DFT results

Within DD-r²SCAN + one-dimensional multiphonon theory with HSE06 coupling, a Ga atom occupying a Si lattice site paired with interstitial H (Ga_Si–H_i) in α-quartz SiO2 (P3_221) (total magnetic moment 1 μB for q = -1 and 0 μB for q = -2, metastable configuration at q = -2) (remark: it has rearranged away from the named sites; one charge is never the lowest (negative U); the pair isn't bound at some charges; the repulsion is overstated; such values missed their lab check badly, and real capture can be far faster) is found to have a σ_n(T = 300 K) for direct multiphonon capture of an electron at a defect of charge -1 of 2.1e-17 cm². An O atom (bonded to 2 In and 1 Ga; 3.20 Å from the defect) at an O vacancy (charge 0; the missing O was bonded to 2 In and 1 Zn; nearest metals Zn at 1.6 Å, In at 1.9 Å, In at 2.5 Å, Ga at 3.0 Å and Ga at 3.5 Å) in amorphous InGaZnO4 of low density (4.75 g/cm³) was studied in r²SCAN (remark: such values missed their lab check; a learned potential made the glass), where its C_Q(¹⁷O) equals 5.39 MHz and its EFG asymmetry parameter η equals 0.33.